First-principles data

Compound	Space group	Functional	Calculated energy band gap [eV]	measured
SrTiO3	Ima2	r²SCAN	2.40	SrTiO3 (Pm-3m): band gap 3.2 eV (298 K)